Computed values

We ran optB88-vdW//rev-vdW-DF2 on the reaction AlH(N(CH3)3)* → Al(N(CH3)3)* + H* on Al/Cu-terminated η2-CuAl(001) (axes b < c < a) (remark: this method puts whole depositions too far uphill) and found that its ΔE of reaction with adsorbates at infinite separation is 0.12 eV.